DFT-r2SCAN predicts that a (1 0 0)-oriented surface of Ge2 Y3 [P4/mbm] (t_film = 7.5 Å) has an E_surf of 1.33 J m-2.
DFT-PBEsol gives a (110)-oriented slab of Ca1 Pt2 Y1 (thickness ≈ 10 Å, indices referred to the ordered cell, Sc substituted for the outermost Ca) a density of states within about 0.2 eV of the Fermi energy of 0.559 states/eV per atom.
DFT-PBEsol gives lead at the magnesium position (PbMg) in Cu1 Ga2 La1 Mg1 [I-4m2] (1 in every 5 substituted) a density of states within about 0.4 eV of the Fermi energy of 0.427 states/eV per atom.
r²SCAN+rVV10 gives a neutral gallium vacancy (VGa) (site 7 of 7) in As2 Ga7 P4 Sb1 [Cm] (42-atom supercell) (remark: doubtful: the moment doesn't fit the electron count, so bands are partly filled on this k-mesh) a net μ_spin per cell of 1.625 μB and a largest atomic spin magnetic moment of 0.259 μB.
DFT-r2SCAN predicts that silver at the copper position (AgCu) in As1 Cu2 Ni1 S4 [I-42m] (1 in every 8 substituted) has a substitutional energy of 0.70 eV.
rVV10 predicts that S6 Sn2 Ta1 [C2/m] (remark: without LO-TO splitting) has a highest-frequency Γ mode without LO–TO splitting of 327 cm-1.
DFT-PBEsol predicts that a (3 1 1)-oriented surface of L12 Pu3Ga (t_film = 5.4 Å) (remark: not the ground state) has a density of states within about 0.2 eV of the Fermi energy of 4.180 states/eV per atom, a spin polarisation near the Fermi level of 80.05 % and a largest atomic spin magnetic moment of 5.268 μB.
WC gives barium at the rubidium position (BaRb) (next to 2 Br and 4 Cl) in Br1 Cl3 Rb4 [I4/mmm] (1 in every 16 substituted) a calculated max. energy gap near EF of 4.615 eV and a calculated highest occupied to lowest unoccupied eigenvalue gap of 0.000 eV.
DFT-r2SCAN gives a sheet of ZrMoSe4 [Cm] (1 layer) (remark: doubtful: it includes the strain energy of another functional's geometry) a ΔEf of -1.00 eV atom⁻¹.
DFT-PBEsol gives a (1 1 0)-oriented surface of Mg1 Sc1 Zr2 [P4mm] (t_film = 8.9 Å) a density of states within about 0.2 eV of the Fermi energy of 1.445 states/eV per atom.
MS2 predicts that Ca2 Ir1 O6 Ru1 [C2/m] has a magnetic moment per atom of 0.29 μB per atom.
PBEsol+DMFT predicts that a neutral oxygen vacancy (VO) (5-fold site) in Ni3 O4 [Cmmm] (28-atom supercell) has a maximum dynamically screened moment of a d shell in the paramagnetic state of 1.840 μB and a maximum short-time (τ = 0) d-shell moment of 1.888 μB.
DFT-HSE06 predicts that Ge5Te6 [C2/m] has a density of states within about 0.4 eV of the Fermi energy of 0.389 states/eV per atom.
DFT-PBEsol gives a neutral germanium vacancy (VGe) in C40 niobium digermanide (Ge-rich limit, 27-atom supercell) an energy of formation of 1.99 eV.
HISS predicts that a (10-10)-oriented slab of Al1 C1 Cr1 Ta1 (thickness ≈ 8 Å, indices referred to the ordered cell, Ti substituted for the outermost Al) (remark: doubtful) has a work function Φ of 4.00 eV.
MS-B86bl gives nitrogen at the carbon position (N_C) in C1 Si1 V3 [Cmcm] (1 in every 6 substituted) a density of states within about 0.4 eV of the Fermi energy of 0.600 states/eV per atom.